At the r2SCAN+rVV10 level, orthorhombic Sn2SiGeO8 [Cmmm] shows an energy of mixing from SnGeO4 and SnSiO4 in the Cmmm structure of 0.413 meV/atom.